First-principles data

Crystal & Space group & Theory & Result \\
\hline
C6H8Li2O4 & P-1 & r2SCAN+rVV10 & 44 component of the elastic stiffness tensor in Voigt notation 7.7 GPa; 55 component of the elastic stiffness tensor in Voigt notation 4.5 GPa; 66 component of the elastic stiffness tensor in Voigt notation 13.6 GPa; 14 component of the elastic stiffness tensor in Voigt notation 0.3 GPa; 15 component of the elastic stiffness tensor in Voigt notation -1.0 GPa; 16 component of the elastic stiffness tensor in Voigt notation 0.1 GPa \\
orthorhombic LaHfNi10 & Pmmm & r2SCAN & La 5d contribution to N(E_F) in states per eV per La atom 0.28; La 4f contribution to N(E_F) in states per eV per La atom 0.052; Hf 5d contribution to N(E_F) in states per eV per Hf atom 0.40; Ni 3d contribution to N(E_F) in states per eV per Ni atom 0.67 \\